Computed values

We ran r2SCAN+rVV10 on a free-standing β-Ga2O3 (100) slab (C2/m phase) with 6 cation layers (indexed on a 12.2 × 3.0 × 5.8 Å cell, 2×1 cell, bare, doped with 2 Zn for Ga and 1 O vacancy per 35 Å² cell, dopants in the outermost cation layer) (remark: not checked against measurements) and found that its solution energy (taking up wurtzite ZnO and giving off β-Ga2O3) is 0.431 eV per Zn and its dopant-induced shift in the vacuum-level step ΔE_vac (dopant side minus far side) is -0.26 eV.